Simulation summary

Within r2SCAN meta-GGA, a neutral Ni vacancy (site 2 of 3) in PtNi6AgAl8 in Cmmm (32-atom cell) is found to have a mean outward displacement of first-shell atoms from the defect site of -0.026 Å and a displacement d_max of the most displaced host atom of 0.261 Å.

Within r2SCAN meta-GGA, a v_Pb (q = 0) center in PbSnSe₂ in P1̄ (simulation box of 32 atoms) is found to have a mean outward displacement of first-shell atoms from the defect site of 0.091 Å and a displacement d_max of the most displaced host atom of 0.184 Å.

A neutral Te-on-Ge antisite in CoGeTe in Pbca (24-atom cell) was studied in r2SCAN meta-GGA, where its mean outward displacement of first-shell atoms from the defect site equals 0.072 Å and its displacement d_max of the most displaced host atom equals 0.142 Å.

A Si_Sn (q = 0) center (site 4 of 5) in Si₆GeSn₅ in Cm (simulation box of 36 atoms) was studied in r2SCAN meta-GGA, where its mean outward displacement of first-shell atoms from the defect site equals -0.169 Å and its displacement d_max of the most displaced host atom equals 0.215 Å.

Within r2SCAN meta-GGA, a Va_V (q = 0) center (site 2 of 4) in V₁₅Al in Pm3̄m (simulation box of 32 atoms) is found to have a mean outward displacement of first-shell atoms from the defect site of -0.163 Å and a displacement d_max of the most displaced host atom of 0.167 Å.

A Se_Te (q = 0) center in ordered YTe₀.₅Se₀.₅ in P4mm (simulation box of 32 atoms) was studied in r2SCAN meta-GGA, where its mean outward displacement of first-shell atoms from the defect site equals -0.113 Å and its displacement d_max of the most displaced host atom equals 0.141 Å.

A C_N (q = 0) center (site 3 of 3) in Zr₄CN₃ in P1̄ (simulation box of 32 atoms) was studied in r2SCAN meta-GGA, where its mean outward displacement of first-shell atoms from the defect site equals -0.017 Å and its displacement d_max of the most displaced host atom equals 0.027 Å.

Within r2SCAN meta-GGA, a v_Pb (q = 0) center in La₂PbSnO₆ in R3 (simulation box of 40 atoms) is found to have a mean outward displacement of first-shell atoms from the defect site of 0.043 Å and a displacement d_max of the most displaced host atom of 0.391 Å.

A v_Zn (q = 0) center in Ca₂Rh₃Zn in R3̄m (simulation box of 24 atoms) was studied in r2SCAN meta-GGA, where its mean outward displacement of first-shell atoms from the defect site equals 0.033 Å and its displacement d_max of the most displaced host atom equals 0.078 Å.

A Nb_Hf (q = 0) center in HfNbMo₂N₄ in P3m1 (simulation box of 32 atoms) was studied in r2SCAN meta-GGA, where its mean outward displacement of first-shell atoms from the defect site equals 0.002 Å and its displacement d_max of the most displaced host atom equals 0.042 Å.

A v_Ti (q = 0) center (site 2 of 3) in SrPb₂Ti₃O₉ in Pm (simulation box of 30 atoms) was studied in r2SCAN meta-GGA, where its mean outward displacement of first-shell atoms from the defect site equals 0.265 Å and its displacement d_max of the most displaced host atom equals 0.900 Å.

A v_Ti (q = 0) center in Ti₂TaNbC₄ in R3̄m (simulation box of 32 atoms) was studied in r2SCAN meta-GGA, where its mean outward displacement of first-shell atoms from the defect site equals 0.059 Å and its displacement d_max of the most displaced host atom equals 0.075 Å.

Within r2SCAN meta-GGA, a neutral C-on-Ge antisite (next to 3 Ge and 1 Si) in Ge3Si2C in P3m1 (24-atom cell) is found to have a mean outward displacement of first-shell atoms from the defect site of -0.303 Å and a displacement d_max of the most displaced host atom of 0.457 Å.

A v_Al (q = 0) center (next to 6 Al and 6 Cu) in PtCu₃Al₃ in R3m (simulation box of 28 atoms) was studied in r2SCAN meta-GGA, where its mean outward displacement of first-shell atoms from the defect site equals -0.002 Å and its displacement d_max of the most displaced host atom equals 0.052 Å.

Within r2SCAN meta-GGA, a v_Cl (q = 0) center in AcOCl in P4/nmm (simulation box of 24 atoms) is found to have a mean outward displacement of first-shell atoms from the defect site of -0.013 Å and a displacement d_max of the most displaced host atom of 0.038 Å.

Within HSE06 hybrid DFT, a v_In (q = 0) center in HInO₂ in P2₁3 (simulation box of 64 atoms) is found to have a mean outward displacement of first-shell atoms from the defect site of 0.108 Å and a displacement d_max of the most displaced host atom of 1.482 Å.

A Mg_Zr (q = 0) center in MgZrCu₄ in F4̄3m (simulation box of 24 atoms) was studied in r2SCAN meta-GGA, where its mean outward displacement of first-shell atoms from the defect site equals -0.004 Å and its displacement d_max of the most displaced host atom equals 0.078 Å.

An As_Ca (q = 0) center (10-fold site) in Ca₂Zn₂As₃ in P1̄ (simulation box of 28 atoms) was studied in r2SCAN meta-GGA, where its mean outward displacement of first-shell atoms from the defect site equals -0.020 Å and its displacement d_max of the most displaced host atom equals 0.224 Å.

A Ni_Ru (q = 0) center (next to 9 Al, 1 Ni and 4 Ru) in Ru₂NiAgAl₆ in Amm2 (simulation box of 30 atoms) was studied in r2SCAN meta-GGA, where its mean outward displacement of first-shell atoms from the defect site equals -0.011 Å and its displacement d_max of the most displaced host atom equals 0.090 Å.

A v_Al (q = 0) center in YGaAl₂ in P4/mmm (simulation box of 32 atoms) was studied in r2SCAN meta-GGA, where its mean outward displacement of first-shell atoms from the defect site equals -0.005 Å and its displacement d_max of the most displaced host atom equals 0.095 Å.

Within r2SCAN meta-GGA, a neutral Na-on-Tl antisite in Na2LiTlCl6 in R3 (40-atom cell) is found to have a mean outward displacement of first-shell atoms from the defect site of 0.012 Å and a displacement d_max of the most displaced host atom of 0.616 Å.

A neutral Sr vacancy (18-fold site) in Sr5Ga9 in C2/m (42-atom cell) was studied in r2SCAN meta-GGA, where its mean outward displacement of first-shell atoms from the defect site equals -0.019 Å and its displacement d_max of the most displaced host atom equals 0.277 Å.

Within r2SCAN meta-GGA, a Te_Cd (q = 0) center in CdHg₃Se₃Te in R3m (simulation box of 32 atoms) is found to have a mean outward displacement of first-shell atoms from the defect site of 0.105 Å and a displacement d_max of the most displaced host atom of 0.251 Å.

A v_Sr (q = 0) center in SrZnC₂N₄ in P2₁/m (simulation box of 32 atoms) was studied in r2SCAN meta-GGA, where its mean outward displacement of first-shell atoms from the defect site equals 0.127 Å and its displacement d_max of the most displaced host atom equals 0.191 Å.